Computed values

half-Heusler TiPtGe (space group F-43m), Ir-on-Ge substitution, on 1 of 8 sublattice sites
functional: vdW-DF2
substitution energy E_sub: 2.1 eV

Sr2ScSbO6 (space group C2/m)
functional: hybrid DFT (HSE06)
calculated width of the largest electronic gap close to EF: 5.617 eV
calculated E_LUMO − E_HOMO: 5.617 eV

CsRbK2Pd2Te4 (space group C2)
functional: RS-DDH
calculated energy band gap: 1.2 eV

ZrRh5Al4, (101) film, about 9 Å thick (on the ordered crystal's own axes)
functional: DFT (r2SCAN)
density of states N(E) averaged over approximately EF ± 0.2 eV: 0.391 states/eV per atom

Zr2AuGe2 (space group P4/mbm), (100) surface, 13.6 Å film
functional: HISS
WF: 3.6 eV

V2Pt3Se5Te5 (space group Cm), sheet, 2 layers
functional: r2SCAN+D3(BJ)
remark: doubtful
WF: 4.8 eV

Ir6Zn5Ge (space group Cmmm)
functional: r2SCAN+SOC
remark: doubtful: it includes the strain energy of another functional's geometry
formation energy from the elements: -0.2 eV/atom

Sr2FeTaO6, (010)-oriented slab, ~11 Å thick, outermost O replaced by S
functional: DFT-PBEsol
remark: doubtful
maximum local spin moment: 3.678 μ_B